cubic Ba$_{2}$CrNbO$_{6}$ (Fm-3m), -0.8% [111] uniaxial strain | r2SCAN+rVV10 (remark: not the ground state) | electron band mass: 0.64 mₑ
triclinic C$_{6}$H$_{8}$B$_{2}$O$_{4}$ (P-1) | DFT-LDA | electron band mass: 1.84 mₑ
orthorhombic InS (Pnnm), +1.5% uniaxial deformation along [001], cell otherwise fixed | DFT (PBEsol) (remark: doubtful: it relaxed to a cell whose proportions differ from the given one's by over 8%) | electron band mass: 0.25 mₑ; vs lab value: unstrained InS (orthorhombic, Pnnm): electron mass = 0.4 m_e
monoclinic YGa$_{2}$AlN$_{4}$ (C2/m) | DFT (PBEsol) | electron band mass: 0.34 mₑ
KPH (P1), +1.5% uniaxial strain along [100] | r2SCAN meta-GGA (remark: doubtful: this method may have relaxed the cell to another structure than the given one) | electron band mass: 0.52 mₑ
trigonal Cu$_{2}$GaAlO$_{4}$ (P-3m1), biaxially strained by +1.6% in the (0001) plane, cell otherwise fixed | r2SCAN meta-GGA | electron band mass: 0.55 mₑ
Zr3Pt4Sb2As2 (I-42m) | DFT (PBEsol) | electron band mass: 0.27 mₑ
tetragonal Pb$_{4}$Zr$_{3}$TiO$_{12}$ (P4/mmm), external pressure of 2 GPa | DFT (PBEsol) | electron band mass: 0.77 mₑ
cristobalite-type GeO$_{2}$ (P4$_{1}$2$_{1}$2), -2.4% uniaxial deformation along [110], cell otherwise fixed | DFT-LDA | electron band mass: 0.42 mₑ
orthorhombic Cd$_{3}$HgS$_{4}$ (Amm2), (010)-plane biaxial strain: -0.75% | DFT (PBEsol) | electron band mass: 0.10 mₑ
rhombohedral BiAgSeTe (R-3m) | DFT (PBEsol) | electron band mass: 0.11 mₑ
rhombohedral NaNCO (R3m) | DFT (PBEsol) | electron band mass: 0.65 mₑ
rhombohedral LaAlGa$_{2}$O$_{6}$ (R-3) | r2SCAN meta-GGA | electron band mass: 0.44 mₑ
orthorhombic WMo$_{3}$S$_{2}$Te$_{6}$ (Imm2), (010)-plane biaxial strain: +0.5% | r2SCAN+rVV10 | electron band mass: 0.60 mₑ
monoclinic Tl$_{5}$Br$_{4}$I (C2/m) | r2SCAN meta-GGA (remark: doubtful) | electron band mass: 0.32 mₑ
CdZn3O4 (R-3m), -1% biaxial strain in the (0001) plane | DFT (PBEsol) (remark: doubtful: the gap is so narrow that the bands may be inverted) | electron band mass: 0.15 mₑ